{"compound": "CdMg2Se4Zn", "space_group": "P-4m2, #115", "method": "DFT (PBEsol)", "B_0 [GPa]": 52}
{"compound": "Rh3Si", "space_group": "P4/mmm, #123", "method": "MACE-MPA-0 (machine-learned potential)", "B_0 [GPa]": 239}
{"compound": "Ag2BaPt3", "space_group": "P6/mmm, #191", "method": "MACE-MPA-0 (machine-learned potential)", "B_0 [GPa]": 102}
{"compound": "Zr4PdZn", "space_group": "P4/mmm", "method": "DFT (PBEsol)", "B_0 [GPa]": 120}